Ti<sub>2</sub>Au<sub>2</sub>AlTl in P-4m2 was studied in RPA@r2SCAN, where its energy of mixing ΔE<sub>mix</sub> (reference states: TiAuAl and TiAuTl, both in space group F-43m) equals -0.799 meV/atom.